2H-aluminum nitride, vanadium at the aluminum position, charge +1, spin 1/2, about Cs symmetry, nucleus: Al with 4 N at 1.87 to 1.92 Å, 3.14 Å from the atom with the most spin, mean of 2 alike / PBEsol on HSE06 geometries (remark: not a gapped ground state in this method; sensitive to the k-mesh; the isotropic part lacks core polarization) / isotropic ²⁷Al hyperfine coupling a 11.9 MHz / axial ²⁷Al hyperfine coupling b (A∥ = a + 2b) 1.05 MHz
sapphire (alumina), vanadium at the aluminum position, charge 0, spin 1, about C3 symmetry, nucleus: Al with 6 O at 1.84 to 1.98 Å, 3.24 Å from the atom with the most spin, mean of 3 alike / DFT-HSE06 (remark: the isotropic part lacks core polarization) / isotropic ²⁷Al hyperfine coupling a 5.02 MHz / axial ²⁷Al hyperfine coupling b (A∥ = a + 2b) 0.75 MHz